r²SCAN+rVV10 predicts that TaSe (P2₁/m) (remark: the magnetic order is undecided) has a magnetic moment of 0.04 μB/atom.
r²SCAN predicts that Ti₃Mn (Pm3̄n) has a magnetic moment of 0.17 μB/atom.
r²SCAN predicts that RbKZrCl₃F₃ (P3̄) has a magnetic moment of 0.00 μB/atom.
r²SCAN gives TmTe (Fm-3m) (remark: 4f moments left out) a magnetic moment of 0.00 μB/atom.
r²SCAN predicts that rutile tantalum(IV) oxide (P4₂/mnm) has a magnetic moment of 0.00 μB/atom.
r²SCAN gives Co₁₀Ni₅Pt₄Ge (P4/mmm) (remark: the magnetic order is undecided) a magnetic moment of 1.18 μB/atom.
r²SCAN+U gives Ru₂VO₅ (P1̄) (remark: the magnetic order is undecided) a magnetic moment of 0.06 μB/atom.
r²SCAN gives InTaO₂ (R3̄) (remark: the magnetic order is undecided) a magnetic moment of 0.08 μB/atom.
r²SCAN+U predicts that Y₂NiSiO₆ (I4₁/acd) has a magnetic moment of 0.00 μB/atom.
r²SCAN predicts that Zr₃Pt₄Sb₄ (Pc) has a magnetic moment of 0.00 μB/atom.
r²SCAN+rVV10 gives AgAu(OH)₂ (P1) a magnetic moment of 0.01 μB/atom.
r²SCAN+rVV10 gives FeScAlCrTe₆ (P1̄) a magnetic moment of 0.00 μB/atom.
r²SCAN predicts that ScCr₂Nb₃N₆ (P6₃/mcm) has a magnetic moment of 0.00 μB/atom.
r²SCAN predicts that diantimony pentoxide (C2/c) has a magnetic moment of 0.00 μB/atom.
r²SCAN predicts that PtIn₃ (Immm) has a magnetic moment of 0.00 μB/atom.
r²SCAN predicts that VWCu₂ (F4̄3m) (remark: the magnetic order is undecided) has a magnetic moment of 0.00 μB/atom.
r²SCAN gives Al2(N3)3N (R-3m) a magnetic moment of 0.00 μB/atom.
r²SCAN predicts that Be15AlSb5O28 (R3m) has a magnetic moment of 0.00 μB/atom.
r²SCAN+rVV10 predicts that Sn₃Te₂S₁₀ (P1̄) has a magnetic moment of 0.00 μB/atom.
r²SCAN+U+rVV10 gives LaVF₇ (C2/c) (remark: the magnetic order is undecided) a magnetic moment of 0.11 μB/atom.
r²SCAN gives In₇Si (R3̄m) a magnetic moment of 0.00 μB/atom.
r²SCAN+rVV10 predicts that BiSnF₅ (P2₁) has a magnetic moment of 0.00 μB/atom.
r²SCAN predicts that VNi2Sn2 (P21/c) has a magnetic moment of 0.00 μB/atom.
r²SCAN gives La3Fe4Sn13 (Pm-3n) a magnetic moment of 0.00 μB/atom.